Computed values

Q: What does r2SCAN+rVV10 give for AlMe2Cl adsorbed on bare bixbyite Y2O3(111) (coverage 0.52 per nm², intact) (remark: partly dissociated, with a bond stretched by over 18%)?
A: The minimum Cl-Y distance between adsorbate Cl and surface Y is 2.88 angstrom, the minimum Al-O distance between adsorbate Al and surface O is 1.77 angstrom, the largest Al-Cl bond length change, adsorbed minus free molecule is 0.441 angstrom and the largest Al-C bond length change, adsorbed minus free molecule is 0.016 angstrom.